Formula  Symmetry  Case  Theory  Remark  Result
Zn adatom on a free-standing 1H-TaS2 monolayer with a V_S2 column vacancy (top and bottom S of the same column missing)  -  -  r2SCAN+rVV10 on rev-vdW-DF2 geometries  this method missed its lab check; noisy, as this method makes the sheet falsely magnetic  binding strength at the deepest site, measured from the isolated atom (positive if bound) 1.75 eV; E_TS (through-sheet penetration, free atom = 0) -0.49 eV; most favourable site energy, adatom on the perfect sheet taken as zero -0.83 eV; energy at the through-sheet saddle point with respect to an adatom on the defect-free sheet 0.43 eV
Cu  Fm-3m  Si-S pair (Si on Cu's site and S on Cu's site), 108-site supercell, 3.79 Å apart, on lattice sites 3.57 Å apart, sharing 4 host neighbours  RPBE on rescaled r2SCAN geometries  the same calculation in r2SCAN missed its lab check on indium's pairs in Cu and Ag  binding energy (positive for attraction) 0.055 eV
individual Li atom on a free-standing 1H-WSe2 monolayer in which O occupies one Se site of the upper Se plane  -  -  rev-vdW-DF2 on r2SCAN+rVV10 geometries  the same calculation in r2SCAN+rVV10 missed its lab check  binding strength at the deepest site, measured from the isolated atom (positive if bound) 1.55 eV; E_TS (through-sheet penetration, free atom = 0) 2.52 eV; most favourable site energy, adatom on the perfect sheet taken as zero -0.52 eV; energy at the through-sheet saddle point with respect to an adatom on the defect-free sheet 3.55 eV
one Ta atom on defect-free freestanding single-layer 1T-PtSe2  -  -  r2SCAN+rVV10  this method missed its lab check; may not be converged  binding strength at the deepest site, measured from the isolated atom (positive if bound) 7.39 eV; E_TS (through-sheet penetration, free atom = 0) -6.14 eV; formation energy at the most stable site, referenced to bulk Ta 0.91 eV; transition-state energy for passing through the sheet, relative to bulk Ta 2.16 eV
single Pd adatom on suspended graphene containing a H-passivated divacancy, one H on each of its 4 edge atoms  -  -  rev-vdW-DF2 on r2SCAN+rVV10 geometries  the same calculation in r2SCAN+rVV10 missed its lab check  binding strength at the deepest site, measured from the isolated atom (positive if bound) 1.62 eV; E_TS (through-sheet penetration, free atom = 0) -0.46 eV; most favourable site energy, adatom on the perfect sheet taken as zero -0.31 eV; energy at the through-sheet saddle point with respect to an adatom on the defect-free sheet 0.84 eV
single W atom on suspended graphene with a one-ring pore (six C atoms removed) and O substituted at its 6 rim sites  -  -  r2SCAN+rVV10  this method missed its lab check  binding strength at the deepest site, measured from the isolated atom (positive if bound) 0.92 eV; E_TS (through-sheet penetration, free atom = 0) 0.08 eV; formation energy at the most stable site, referenced to bulk W 7.44 eV; transition-state energy for passing through the sheet, relative to bulk W 8.44 eV; most favourable site energy, adatom on the perfect sheet taken as zero -0.32 eV; energy at the through-sheet saddle point with respect to an adatom on the defect-free sheet 0.67 eV
lone chromium adatom on suspended monolayer graphene with a subnanometre one-ring pore (six C atoms removed) whose 6 edge atoms are each capped by one hydrogen atom  -  -  RPBE on r2SCAN+rVV10 geometries  the same calculation in r2SCAN+rVV10 missed its lab check  binding strength at the deepest site, measured from the isolated atom (positive if bound) 0.16 eV; E_TS (through-sheet penetration, free atom = 0) 1.13 eV; most favourable site energy, adatom on the perfect sheet taken as zero -0.21 eV; energy at the through-sheet saddle point with respect to an adatom on the defect-free sheet 1.09 eV
Ta single atom on freestanding 1H-MoS2 (monolayer) with a 21.8° tilt grain boundary of 5-7 dislocation cores and Mo-Mo bonds  -  -  RPBE on r2SCAN+rVV10 geometries  the same calculation in r2SCAN+rVV10 missed its lab check  binding strength at the deepest site, measured from the isolated atom (positive if bound) 6.33 eV; E_TS (through-sheet penetration, free atom = 0) -5.32 eV; most favourable site energy, adatom on the perfect sheet taken as zero -4.02 eV; energy at the through-sheet saddle point with respect to an adatom on the defect-free sheet -3.01 eV
individual Ni atom on a free-standing 1H-WSe2 membrane with a defect cut from its upper face by removing one W and three Se atoms bonded to it  -  -  RPBE on r2SCAN+rVV10 geometries  the same calculation in r2SCAN+rVV10 missed its lab check  binding strength at the deepest site, measured from the isolated atom (positive if bound) 4.42 eV; most favourable site energy, adatom on the perfect sheet taken as zero -2.41 eV
single K atom on S-deficient freestanding monolayer 1T-SnS2, with a closest pair of S atoms removed from the top and bottom surfaces  -  -  RPBE on r2SCAN+rVV10 geometries  the same calculation in r2SCAN+rVV10 missed its lab check  binding strength at the deepest site, measured from the isolated atom (positive if bound) 2.24 eV; most favourable site energy, adatom on the perfect sheet taken as zero 0.02 eV
single Al atom on freestanding graphene with an alternating N/O-substituted divacancy of 4 rim atoms  -  -  rev-vdW-DF2 on r2SCAN+rVV10 geometries  the same calculation in r2SCAN+rVV10 missed its lab check  binding strength at the deepest site, measured from the isolated atom (positive if bound) 3.45 eV; most favourable site energy, adatom on the perfect sheet taken as zero -2.31 eV
single Au atom on freestanding pristine monolayer 1H-MoS2  -  -  RPBE on r2SCAN+rVV10 geometries  the same calculation in r2SCAN+rVV10 missed its lab check  binding strength at the deepest site, measured from the isolated atom (positive if bound) 0.33 eV; E_TS (through-sheet penetration, free atom = 0) 6.56 eV
one In atom on defect-free freestanding single-layer 1T-HfS2  -  -  rev-vdW-DF2 on r2SCAN+rVV10 geometries  the same calculation in r2SCAN+rVV10 missed its lab check  binding strength at the deepest site, measured from the isolated atom (positive if bound) 2.28 eV
single Cs atom on free-standing monolayer 1H-MoS2 with a single Mo vacancy  -  -  rev-vdW-DF2 on r2SCAN+rVV10 geometries  the same calculation in r2SCAN+rVV10 missed its lab check  binding strength at the deepest site, measured from the isolated atom (positive if bound) 3.38 eV; E_TS (through-sheet penetration, free atom = 0) 2.03 eV; most favourable site energy, adatom on the perfect sheet taken as zero -1.54 eV; energy at the through-sheet saddle point with respect to an adatom on the defect-free sheet 3.88 eV
single Hf atom on suspended graphene with a one-ring pore (six C atoms removed) and O substituted at its 6 rim sites  -  -  HSE06+rVV10 on r2SCAN+rVV10 geometries  the same calculation in r2SCAN+rVV10 missed its lab check; a lower state that displaces an atom of the sheet isn't counted  binding strength at the deepest site, measured from the isolated atom (positive if bound) 5.28 eV; most favourable site energy, adatom on the perfect sheet taken as zero -3.66 eV
single Pt atom on freestanding pristine monolayer 1H-WSe2  -  -  RPBE on r2SCAN+rVV10 geometries  the same calculation in r2SCAN+rVV10 missed its lab check  binding strength at the deepest site, measured from the isolated atom (positive if bound) 1.74 eV; E_TS (through-sheet penetration, free atom = 0) 1.31 eV